When Sc4V2O9 (space group P-3c1, trigonal) is calculated with HSE06, the theoretical minimum direct band gap is 2.95 eV, the calculated density is 4.24 g cm⁻³ and the energy relative to competing phases is 48 meV per atom.
When Al2RuVO6 (space group P63/mmc, hexagonal) is calculated with r²SCAN+U, the calculated density is 5.09 g cm⁻³, the energy relative to competing phases is 209 meV per atom and the total density of states (TDOS) at EF is 0.13 per eV per atom.
We ran r2SCAN on Sr3WTe5 (space group Pm, monoclinic) and found that its volume per atom is 34.5 Å³ per atom.
When Ba3FeWN5 (space group P21, monoclinic) is calculated with r2SCAN, the heat of formation is -0.92 eV per atom.
We ran r²SCAN+DMFT at 600 K with J = 0.72 eV and a fixed double counting on Mo2Mn4Al3C3 (space group Cmcm) (j: 0.72, double counting: fixed, bands: r2scan, kelvin: 600) and found that its magnetic-ion share of the DMFT DOS at the gap edge where that share is smaller (0 if gapless or if a wide band sets the gap) is 0.00 %.
We ran r²SCAN+rVV10 on Nb2SeO6 (space group Immm) and found that its theoretical minimum direct band gap is 0.66 eV.
We ran r²SCAN+rVV10 on Co2PtS3 (space group P-4m2) and found that its volume per atom is 17.8 Å³ per atom.
When Hf2NbO6 (space group P21/c, monoclinic) is calculated with r2SCAN, the calculated density is 8.90 g cm⁻³, the energy relative to competing phases is 24 meV per atom and the cohesive energy Ec is 7.46 eV per atom.
We ran r2SCAN on Li4Ba2Fe2Al2As5P (space group Pmm2) and found that its energy change from FM to the most stable non-FM ordering is -352.6 meV per magnetic atom.
When LuScCr4Si4 (space group P4/mmm, tetragonal) (double counting: fixed, bands: pbesol, kelvin: 600) is calculated with PBEsol+DMFT at 600 K with a fixed double counting, paramagnetic, the paramagnetic DMFT band gap is 0.0 eV, the mass enhancement m*/m from DFT+DMFT is 3.47, the Sommerfeld coefficient γ per formula unit from DMFT is 141.8 mJ/(mol K²), the long-time μ_loc (DMFT) is 1.82 μB and the equal-time local moment from DMFT is 2.66 μB.
When Cs2Ni3F8 (space group C2/m, monoclinic) is calculated with r²SCAN+U (remark: not an altermagnet), the maximum spin polarization of the current over all directions is 0.00 %, the largest altermagnetic band splitting is 0.00 eV and the average altermagnetic spin splitting is 0.000 eV.
When Hf4WAl2Si (space group I4/mcm, tetragonal) is calculated with r2SCAN, the volume per atom is 18.1 Å³ per atom.